DFT results

Crystal & Case & Theory & Remark & Result \\
\hline
LaGa$_2$(0001) [P6/mmm] contact to germanium selenide (001) [Pnma] & - & r2SCAN+rVV10 with HSE06 band edges & this method failed a lab check: a barrier's change between two metals on one substrate & electron barrier 0.68 eV; hole barrier 0.65 eV \\
niobium nitride (100) [Fm-3m]/Ga$_2$AsP(100) [P-4m2] [zincblende (110)] & - & r2SCAN+rVV10 & - & shortest distance across 2.56 Å; interface dipole -1.84 eV \\
Fddd RuAl2(101) on P212121 GeF2(100) & - & r2SCAN+rVV10 & - & work of separation 1.55 J/m²; shortest distance across 1.80 Å; interface dipole 0.94 eV \\
bilayer SnO & - & r2SCAN+rVV10 & - & work of separation 0.475 J/m²; shear stiffness 71.6 GPa/nm; gap between the layers' outermost nuclei 2.491 Å \\
molybdenum trioxide/ZrSSe bilayer & - & HSE06 with r2SCAN's spin-orbit shift & unreliable, as it has next to no gap & computed lower sheet's gap 1.376 eV; computed upper sheet's gap 3.037 eV \\
PZT 50/50 (110) [I4mm] [perovskite (100)]/cadmium sulfide (100) [F-43m] & - & r2SCAN+rVV10 & - & work of separation 1.05 J/m²; shortest distance across 2.18 Å; interface dipole -0.28 eV \\
P42/mbc SeO2(100) on I41/amd ZrSiO4(110) & - & r2SCAN+rVV10 with HSE06 band edges & - & valence offset (film less substrate) -0.20 eV; conduction offset (film less substrate) -1.67 eV \\
Nb$_2$B$_3$(010) [Cmcm]/magnesium tetraboride (101) [Pnma] & - & r2SCAN+rVV10 & this method failed a lab check: work of separation & work of separation 2.90 J/m² \\
a-HfMgO$_3$ gate dielectric on gallium nitride & - & r2SCAN with hybrid band edges & a learned potential made the glass; this method failed a lab check: barrier for electrons & electron barrier 1.75 eV \\
silicon(111) covered by nickel triphosphide & - & r2SCAN with HSE06 band edges & this method failed its lab check & electron barrier 0.43 eV; hole barrier 0.68 eV \\
LaIn0.5Lu0.5O3/LaScO3 on LaScO3(001) & - & a dielectric-dependent hybrid+SOC & - & hole barrier from the first layer into the second 0.359 eV; computed first layer's gap 5.945 eV; computed second layer's gap 6.168 eV \\
B_Si substitutional defect at the Si(110)/C49-TiSi$_2$(021) interface & 1.19×10¹⁴ cm⁻² & r²SCAN & an idealized interface; this method failed its lab check & shift of the electron barrier (doped less clean) 0.28 eV \\
calcium zirconate (010) [Pnma]/gold(100) [Fm-3m] & - & r2SCAN+rVV10 & this method missed its lab check & static permittivity of the film's bulk crystal along the normal 49.4; electronic permittivity of the film's bulk crystal along the normal 4.23 \\
thallium(0001)/Si-terminated titanium silicon carbide (0001) interface & - & r2SCAN+rVV10 & - & work of separation 1.18 J/m²; work of adhesion (at most twice the metal's surface energy) 0.94 J/m²; contact angle 0 degrees; spacing 2.52 Å \\
InAs/InAs0.125P0.875 on InP(110) & - & HSE06+SOC & - & electron barrier from the first layer into the second 0.341 eV; hole barrier from the first layer into the second 0.528 eV; computed first layer's gap 0.375 eV; computed second layer's gap 1.244 eV \\
silicon(001) covered by platinum silicide, with Cl segregated at the interface & - & r²SCAN & - & interface energy 0.70 J/m² \\